With DFT-r2SCAN, we obtain for CSi₃ [P4̄m2] a lattice constant a of 3.427 Å, a lattice constant c of 5.001 Å, a density of 2.722 g/cm³, a mean distance to the nearest neighbour of 2.061 Å, a shortest distance from Si to its first shell of neighbours of 1.992 Å and a longest distance from Si to its first shell of neighbours of 2.267 Å. Calculations on post-spinel Mn₂NaO₄ with PBE+U yield a largest spin moment on one atom of 3.860 μB.